- LaPdIn (P31m): HSE DOS within ~0.4 eV of EF 0.575 states/eV per atom
- Pt3RhRu4(110) (P4mm), slab thickness = 7.6 Å: HSE theoretical E_gap 0.00 eV
- Ti4TaFe5 (P4/mmm): r²SCAN (remark: doubtful) total magnetic moment per atom 0.11 Bohr magnetons per atom
- Sc2InN3 (Pmmn), (010) surface, 9.1 Å film: BEEF-vdW valence band maximum below the vacuum level 4.15 eV